Computed values

With RPBE//rev-vdW-DF2, we obtain for bond cleavage in CH3OH* to yield CH3O* and H* on Rh(111) with an acetylacetonate adlayer of 1.9 ligands nm⁻² (1.57 nm² cell, acac: acetylacetonate) (remark: the barrier may be too high, as the path starts above the reactants' lowest state) an activation energy (E_a) relative to the adsorbed reactant state of 1.26 eV and a reverse reaction barrier with respect to separately adsorbed products of 1.04 eV.